Computed values

Fe2Pd3Ni, (100) film, about 12 Å thick ({112} on the underlying tetragonal axes), with Mn for the outermost Fe by DFT (r2SCAN) → DOS near EF (about ±0.2 eV) 0.602 states/eV per atom, spin polarization ratio near the Fermi energy -57.63 %, highest spin magnetic moment among all atomic sites 4.280 μ_B
AlAuTa₂ in #99, (110) surface, 6.0 Å thick film by TASK → work function φ 4.2 eV
Hf9TaNb2O3 in P-3m1 by DFT (r2SCAN) → atomic volume 17 Å³ per atom
Ni₅ZrSc₄ in #123 by PET-OMat-S (machine-learned potential) → formation energy per atom -0.5 eV/atom
Rh₂NbCa in #123, (110) surface, 6.7 Å thick film by hybrid DFT (HSE06) → work function φ 3.6 eV
Pt₃Hf₂Mg₂ in #166, tantalum on the hafnium site (TaHf), substituted fraction x = 1/8 by optB88-vdW (remark: doubtful: it includes the strain energy of another functional's geometry) → ΔE_sub 1.7 eV
BiSnInAu₃ in #146, neutral antisite indium on the bismuth sublattice (InBi), vs. pure elements, 24 atoms/cell by MS0 (remark: doubtful: it includes the strain energy of another functional's geometry) → E_form -0.2 eV
PtSn₂TaSe₈ in #6, free-standing 2D crystal, 1L nanosheet by HSE06+D3(BJ) (remark: doubtful: it includes the strain energy of another functional's geometry) → formation energy per atom -0.3 eV/atom
ZrSnTeS3, sheet by DFT (r2SCAN) (remark: doubtful) → work function φ 5.7 eV
Pb8SeS5Te2 in Fmm2 by PET-OMat-S (machine-learned potential) → maximum phonon frequency at Γ (simulation cell) 208.9 cm⁻¹
SnNb₂Ti in #131, neutral titanium vacancy (VTi), vs. pure elements, 32 atoms/cell by r2SCAN+SOC (remark: doubtful: it includes the strain energy of another functional's geometry) → E_form 2.1 eV
AgPdSr₂ in #225 by DFT-PBEsol → elastic modulus C44 18.71 GPa, VRH Poisson's ratio 0.303, aggregate compressional wave velocity VP 3.260 km s⁻¹, transverse acoustic velocity vT in polycrystalline form 1.735 km s⁻¹, elastic Debye temperature θD 194.3 K
Ca2Cr3O8 in C2/m, (110) surface, 15.3 Å film by DFT-PBEsol → mean nearest-neighbour distance 1.894 angstrom, vertical distance between the film's topmost and bottommost nuclei 14.16 angstrom, shortest interatomic distance 1.654 angstrom
IrLaSbO in #129, (100) surface, 8.4 Å thick film by DFT (r2SCAN) → work function φ 3.5 eV
BaTeI in C2/m, Br substituting for I, 1 in 10 by r2SCAN+D3(BJ) → theoretical largest Eg near the Fermi energy 1.187 eV, theoretical energy gap between occupied and unoccupied states 1.187 eV
Au₃NbZr₄ in #123, hafnium on the niobium site (HfNb), substituted fraction x = 1/4 by r2SCAN+SOC → DOS near EF (about ±0.4 eV) 0.927 states/eV per atom